DFT results

At the r²SCAN level, KV3O8 (space group P21/m) shows a specific heat at constant volume at 298 K of 0.681 J/(g K).